Simulation summary

Calculations on F6MgPb [R-3] with PBEsol yield a min. optical phonon freq. at Γ (imag. as negative) of 104.4 cm⁻¹, an orientationally averaged electronic relative permittivity εr,∞ of 2.405, a static refractive index n(0) averaged over directions of 1.551 and an extraordinary minus ordinary refractive index of 0.010.
Calculations on Pb4Se2SnTe3 [R3m] with PET-OMAD-S (machine-learned potential) yield a min. optical phonon freq. at Γ (imag. as negative) of 31.62 cm⁻¹.
With HSE06, we obtain for AgGaY2 [Amm2] an enthalpy of formation of -0.5 eV/atom.
With r2SCAN, we obtain for Co2Ni2PdPt [Imm2] a mean atomic volume of 12 Å3/atom.
With r2SCAN, we obtain for Ag2S3SeSiSr [P1] a CBM effective mass of 0.27 mₑ.
With r2SCAN, we obtain for MgPb3S4 [P3m1] a calculated direct band gap of 1.744 eV.
Calculations on GaLiO6Si2 [C222] with MACE-MPA-0+D3(BJ) (machine-learned potential) (remark: without LO-TO splitting) yield a highest optical phonon frequency at Γ of 1122 cm⁻¹.
With PBEsol, we obtain for Sc2GeSe4 [C2/m] a D_calc of 4.803 g cm⁻³, an avg. NN distance rNN of 2.662 angstrom, a lattice parameter a of 14.41 angstrom, a b of 3.836 angstrom, a lattice parameter c of 6.645 angstrom and a lattice angle β of the conventional cell of 115.8 deg.